DFT results

Compound; Symmetry; Case; Theory; Remark; Result
silicon (100) surface, 2×1 dimer reconstruction, with one hydrogen atom on each dimer atom; -; reaction Mo(CO)6 → Mo(CO)5* + CO, supercell area of 1.18 nm²; optB88-vdW//r2SCAN+rVV10; r2SCAN+rVV10 missed its lab check on barriers; "activation barrier from the adsorbed state 1.37 eV; ΔETS (vs. separated reactants) 0.84 eV"
β-silicon nitride; P6₃/m, hexagonal; silicon interstitial (Siᵢ), spin magnetic moments of 1 and 0 μB in charge states +1 and 0, respectively; DD-r2SCAN + one-dimensional multiphonon theory with HSE06 coupling; "the spin is unsure; other routes probably dominate; depends on where the coupling is taken; such values missed their lab check badly, and real capture can be far faster"; direct nonradiative multiphonon electron capture cross section at T = 300 K, initial charge state +1 7e-23 cm²
a 2-atom Sn cluster on bare θ-TaN(0001), ending in Ta; -; lowest form found, unreacted with the surface; GGA-PBEsol; the same calculation in r2SCAN+rVV10 missed its lab check; "cluster binding energy per atom vs. separated adatoms on the surface (positive = bound) 0.19 eV; E_detach (one atom to an isolated adatom) 0.38 eV"
amorphous Si2N2O; -; reaction Si-O + H2O → Si-OH + H-O of one molecule with one Si-O bond, at one 1.67 Å bond picked for a low product, with the attacked Si bonded to 2 O and 2 N, and the leaving O to 2 Si at an angle of 89° to the bond; PBE0-D3(BJ) on r2SCAN+rVV10 geometries; a learned potential made the glass; "computed Γ-point band gap of the cell before the molecule is introduced 4.96 eV; computed Γ-point electronic gap of the cell in the initial state (molecule in place, not yet reacted) 4.95 eV; computed zone-center band gap of the reacted supercell 4.98 eV"
TaNiGe; Pnma, orthorhombic; relaxed using the r2SCAN functional, b the shortest axis and c the longest; r2SCAN + SOC; -; "product of bulk resistivity and electron mean free path for current along a, with constant mean free path 14.2 ×10⁻¹⁶ Ω m²; b-axis ρ₀λ figure of merit in the constant-mean-free-path approximation 24.0 ×10⁻¹⁶ Ω m²; (ρ₀λ)_c, constant mean free path 24.7 ×10⁻¹⁶ Ω m²; constant-mean-free-path ρλ (harmonic mean over the three principal axes) 19.7 ×10⁻¹⁶ Ω m²"
non-crystalline InGaZnO₄; -; "Ga atom (bonded to 4 O; 3.95 Å from the defect) at an O vacancy holding one H (charge +1; as H on metal; the missing O was bonded to 2 In, 1 Ga and 1 Zn; nearest metals Ga at 2.0 Å, In at 2.3 Å, Zn at 2.3 Å, In at 2.4 Å and Zn at 3.3 Å)"; r2SCAN meta-GGA; "such values missed their lab check; a learned potential made the glass"; "⁷¹Ga C_Q -18.1 MHz; electric-field-gradient (EFG) asymmetry η 0.72"
Al at the Σ7 (21-30)[0001] symmetric tilt grain boundary in hcp Ru; -; one solute atom per 0.61 nm²; RPBE; "only its sign in r2SCAN was checked against measurements; the host has moments that may be an artifact"; ΔW_sep per solute atom (Rice-Wang), solute at the most stable site of either fracture surface, negative for embrittlement -0.62 eV
monoclinic gallia; -; boron atom occupying an oxygen lattice site (B_O), 4i site, CN = 3 (Ga), mean d = 1.91 Å; r2SCAN meta-GGA; this charge state isn't settled; "B–O nearest-neighbour bond length for charge +5 1.47 Å; off-center distance of the B dopant, charge state +5 3.45 Å; B–O nearest-neighbour bond length for charge +3 1.47 Å; off-center distance of the B dopant, charge state +3 1.79 Å; B–O nearest-neighbour bond length for charge +2 1.44 Å; off-center distance of the B dopant, charge state +2 2.09 Å"
OH-covered 4H-SiC(0001) (one OH on each outermost Si); -; etch step (*C)3Si(OH) + HCl(g) → (*C)2SiCl(OH) + *CH (HCl breaking the Si-C back bond), in-plane cell area of 0.98 nm²; HSE06-D3(BJ)//r2SCAN+rVV10; "not checked against measurements; on the hexagonally stacked one of this polytype's two terraces"; "adsorption energy of the pre-reaction complex (negative if exothermic) -0.33 eV; energy of the product state with respect to the non-interacting reactants 2.75 eV"
interstitial P segregant at a Σ9 symmetric tilt grain boundary in BCC W (boundary plane (114), tilt axis [1-10]); -; GB coverage: 1 P/(0.21 nm²), loading: tension along the GB normal, T: 0 K, lateral lattice: fixed, bicrystal: 34 sites, min. width: 4.5 Å, GB spacing: 13 Å; RPBE; "not checked against measurements; usually a few % past an instability"; theoretical tensile strength (peak normal stress) 25.8 GPa
substitutional Ir on the Ru site in amorphous Ru₅₀Ta₅₀; -; mean of the per-site values; r2SCAN meta-GGA; "not checked against measurements; a learned potential made the glass; only 2 sites gave a value"; E_f of the substitutional defect relative to bulk Ir and bulk Ru -0.68 eV
(110)/(110) interface of body-centered cubic tantalum and CsCl-type NiAl; -; listed from the bottom up, matched at 6:4 surface cells, each crystal's close-packed rows turned from the last one's by 16°; RPBE; "the same calculation in r2SCAN missed its lab check; an idealized interface"; Wad (NiAl on Ta) 3.24 J m⁻²
gas-phase reaction SiH2(CH3)2 → Si(CH3)2 + H2; -; -; transition-state theory on ωB97M-V//PBE0-D3(BJ) with Lindemann falloff; this method missed its lab check on main-group rates; log10 k (s⁻¹) at 300 °C in 100 Pa N₂ -11.6
bare TiN(100); -; "reaction MoCl5 → MoCl4* + Cl* at a full inhibitor layer of butylphosphonic acid (bound by BuPO3H2 → PC4H10O3* + ½ H2; 5.6 per nm²), 1.78 nm² cell, gas at 10 Pa"; transition-state theory on optB88-vdW//r2SCAN+rVV10; "not checked against measurements; a surface atom is drawn up, over an unknown barrier; from a constrained structure, not a true saddle; the adsorbed precursor is ionized, so this holds only at about one per cell; the final products' energy is unknown; with estimated vibrations"; "log10 of the net turnover frequency in s⁻¹ at 250 °C, neglecting competing reactions -50.1; log10 of the net turnover frequency in s⁻¹ at 400 °C, neglecting competing reactions -39.4; log10 of the net turnover frequency in s⁻¹ at 550 °C, neglecting competing reactions -32.6"
(-111)-oriented monoclinic HfO₂ after surface hydroxylation (2.3 × 10¹⁴ terminal and 2.3 × 10¹⁴ bridging OH groups/cm²); -; "S atom (bonded to 2 H, and to Hf of the surface; donating an H bond to O) of intact adsorbed H2S, surface coverage 0.76 nm⁻²"; r2SCAN+rVV10; -; "minimum S–H bond length 1.35 Å; S-H bond length (max) 1.40 Å; sulfur–hafnium bond distance to the surface 2.82 Å; length of the hydrogen bond donated to oxygen, measured between H and the acceptor 1.68 Å; vertical distance above the highest heavy atom of the adsorbate-free surface 0.9 Å"
InMe3 adsorbed on fluorinated monoclinic ZrO2(-111), with 18.0 F per nm²; -; 0.75 intact molecules per nm²; r2SCAN+rVV10; "not checked against measurements; partly dissociated, with a bond stretched by over 18%; the surface is metastable, as it has a lower form; at best metastable, as a reacted form is lower in r2SCAN+rVV10; a bond of the surface opens"; adsorption energy (negative if bound) -0.80 eV